{"compound": "reaction Mo(CH2CHCH2)Cp(CO)2* → MoCp(CO)2* + CH2CHCH2* on Mo(110) precovered with 1.7 CH2CHCH2 per nm²", "system": "periodic surface cell of 1.75 square nanometres", "method": "r²SCAN+rVV10//rev-vdW-DF2", "remark": "the same calculation in rev-vdW-DF2 missed its lab check on clean surfaces' barriers; the clean surface's value is doubtful", "ΔEa,app (covered − clean), with gas-phase reference states [eV]": 0.57}
{"compound": "reaction chd* → cyclo[CH2CHCHCHCHCH]* + H* on Ru(0001) precovered with 9.8 O per nm²", "system": "1.02 nm² cell, chd: 1,3-cyclohexadiene", "method": "r²SCAN+rVV10//rev-vdW-DF2", "remark": "the same calculation in rev-vdW-DF2 missed its lab check on clean surfaces' barriers", "ΔEa,app (covered − clean), with gas-phase reference states [eV]": 1.20}